[r2SCAN on r2SCAN+rVV10 geometries] hydrogenated amorphous silicon carbide (SiC:H) with 42% H (modelled as Si40C44H60), reaction Si-H + H2S → Si-SH + H2 of one molecule with one Si-H bond, at one 1.49 Å bond picked for a low transition state, with the attacked Si bonded to 1 H and 3 C, and the leaving H to 1 Si (remark: not checked against measurements; the glass is a bond-switching model): energy of the molecular precursor state relative to the gas-phase molecule plus the empty glass = 0.32 eV
[PBE0-D3(BJ) on r2SCAN+rVV10 geometries] vitreous Nb2O5, reaction Nb-O + H2 → Nb-H + H-O of one molecule with one Nb-O bond, at one 2 Å bond picked as typical, with the attacked Nb bonded to 6 O, and the leaving O to 2 Nb at an angle of 163° to the bond (remark: not checked against measurements; a learned potential made the glass; the search is unsure in glasses with a metal): energy of the molecular precursor state relative to the gas-phase molecule plus the empty glass = 0.41 eV
[r2SCAN+rVV10] vitreous Hf2Si2O5N2, reaction Hf-N + H2 → Hf-H + H-N of one molecule with one Hf-N bond, at one 2.46 Å bond picked as typical, with the attacked Hf bonded to 5 O and 3 N, and the leaving N to 1 Si and 3 Hf at angles of 94°, 94° and 127° to the bond (remark: not checked against measurements; a learned potential made the glass; the search is unsure in glasses with a metal): energy of the molecular precursor state relative to the gas-phase molecule plus the empty glass = 1.00 eV
[r2SCAN on r2SCAN+rVV10 geometries] sp²-bonded amorphous BN, reaction B-N + HBr → B-Br + H-N of one molecule with one B-N bond, at one 1.48 Å bond picked as typical, with the attacked B bonded to 3 N, and the leaving N to 3 B at angles of 105° and 108° to the bond (remark: not checked against measurements; the glass is a bond-switching model): energy of the molecular precursor state relative to the gas-phase molecule plus the empty glass = 0.42 eV
[rev-vdW-DF2 on r2SCAN+rVV10 geometries] H-free amorphous silicon oxycarbide with 9 at.% C (Si42C10O64 model), reaction Si-C + H2S → Si-SH + H-C of one molecule with one Si-C bond, at one 1.94 Å bond picked for a low transition state, with the attacked Si bonded to 3 O and 1 C, and the leaving C to 4 Si at angles of 106°, 110° and 114° to the bond (remark: not checked against measurements; the glass is a bond-switching model): energy of the molecular precursor state relative to the gas-phase molecule plus the empty glass = -0.49 eV
[r2SCAN+rVV10] amorphous La2Si2O7, reaction Si-O + H2 → Si-H + H-O of one molecule with one Si-O bond, at one 1.63 Å bond picked as typical, with the attacked Si bonded to 4 O, and the leaving O to 1 Si and 2 La at angles of 103° and 134° to the bond (remark: not checked against measurements; a learned potential made the glass; other bonds change too; the search is unsure in glasses with a metal): energy of the molecular precursor state relative to the gas-phase molecule plus the empty glass = 0.38 eV
[r2SCAN on r2SCAN+rVV10 geometries] silicon-rich hydrogenated amorphous silicon nitride (SiN:H) with 13% H (modelled as Si52N56H16), reaction Si-H + HBr → Si-Br + H2 of one molecule with one Si-H bond, at one 1.49 Å bond picked as typical, with the attacked Si bonded to 2 H and 2 N, and the leaving H to 1 Si (remark: not checked against measurements; the glass is a bond-switching model): energy of the molecular precursor state relative to the gas-phase molecule plus the empty glass = 1.45 eV
[r2SCAN on r2SCAN+rVV10 geometries] organosilicate glass (SiCOH) with CH3/Si = 1/3 (Si30C10O55H30 model), reaction Si-O + H2S → Si-SH + H-O of one molecule with one Si-O bond, at one 1.62 Å bond picked as typical, with the attacked Si bonded to 4 O, and the leaving O to 2 Si at an angle of 137° to the bond (remark: not checked against measurements; the glass is a bond-switching model): energy of the molecular precursor state relative to the gas-phase molecule plus the empty glass = 0.20 eV
[rev-vdW-DF2 on r2SCAN+rVV10 geometries] amorphous GeSe2, reaction Ge-Se + HBr → Ge-Br + H-Se of one molecule with one Ge-Se bond, at one 2.36 Å bond picked as typical, with the attacked Ge bonded to 4 Se, and the leaving Se to 2 Ge at an angle of 102° to the bond (remark: not checked against measurements; a learned potential made the glass): energy of the molecular precursor state relative to the gas-phase molecule plus the empty glass = 0.53 eV
[r2SCAN+rVV10] x = 1.75 composition of a-SiOₓ modeled by Si40O70, reaction Si-Si + NH3 → Si-NH2 + H-Si of one molecule with one Si-Si bond, at one 2.37 Å bond picked for a low transition state, with the attacked Si bonded to 3 O and 1 Si, and the leaving Si to 3 O and 1 Si at angles of 107°, 110° and 112° to the bond (remark: not checked against measurements; the glass is a bond-switching model): energy of the molecular precursor state relative to the gas-phase molecule plus the empty glass = -0.69 eV
[r2SCAN on r2SCAN+rVV10 geometries] vitreous LaAlO3, reaction Al-O + NH3 → Al-NH2 + H-O of one molecule with one Al-O bond, at one 1.81 Å bond picked as typical, with the attacked Al bonded to 4 O, and the leaving O to 2 Al and 2 La at angles of 94°, 97° and 158° to the bond (remark: not checked against measurements; a learned potential made the glass; other bonds change too; the search is unsure in glasses with a metal): energy of the molecular precursor state relative to the gas-phase molecule plus the empty glass = 0.75 eV
[r2SCAN on r2SCAN+rVV10 geometries] BPSG (Si28B6P4O75 model, Si:B:P = 14:3:2), reaction Si-O + HBr → Si-Br + H-O of one molecule with one Si-O bond, at one 1.61 Å bond picked as typical, with the attacked Si bonded to 4 O, and the leaving O to 2 Si at an angle of 150° to the bond (remark: not checked against measurements; the glass is a bond-switching model): energy of the molecular precursor state relative to the gas-phase molecule plus the empty glass = -0.05 eV
[PBE0-D3(BJ) on r2SCAN+rVV10 geometries] vitreous InGaZnO4, reaction Zn-O + CH3OH → Zn-OCH3 + H-O of one molecule with one Zn-O bond, at one 1.97 Å bond picked for a low transition state, with the attacked Zn bonded to 4 O, and the leaving O to 2 Zn and 2 In at angles of 84°, 113° and 166° to the bond (remark: not checked against measurements; a learned potential made the glass; other bonds change too; the search is unsure in glasses with a metal): energy of the molecular precursor state relative to the gas-phase molecule plus the empty glass = 0.93 eV
[r2SCAN+rVV10] hydrogenated amorphous carbon (a-C:H) with 36% H (modelled as C96H54), reaction C=C + NH3 → C(NH2)-CH of one molecule with one C=C bond, at one 1.32 Å bond picked as typical, with the attacked C bonded to 3 C, and the double bond's other C to 3 C at angles of 116° and 126° to the bond (remark: not checked against measurements; the glass is a bond-switching model): energy of the molecular precursor state relative to the gas-phase molecule plus the empty glass = -0.47 eV
[PBE0-D3(BJ) on r2SCAN+rVV10 geometries] x = 1.5 composition of a-SiOₓ modeled by Si44O66, reaction Si-O + NH3 → Si-NH2 + H-O of one molecule with one Si-O bond, at one 1.63 Å bond picked as typical, with the attacked Si bonded to 4 O, and the leaving O to 2 Si at an angle of 156° to the bond (remark: not checked against measurements; the glass is a bond-switching model): energy of the molecular precursor state relative to the gas-phase molecule plus the empty glass = -0.35 eV
[r2SCAN+rVV10] vitreous Ta3N5, reaction Ta-N + NH3 → Ta-NH2 + H-N of one molecule with one Ta-N bond, at one 2.04 Å bond picked as typical, with the attacked Ta bonded to 6 N, and the leaving N to 4 Ta at angles of 99°, 112° and 127° to the bond (remark: not checked against measurements; a learned potential made the glass; other bonds change too; the search is unsure in glasses with a metal): energy of the molecular precursor state relative to the gas-phase molecule plus the empty glass = -0.64 eV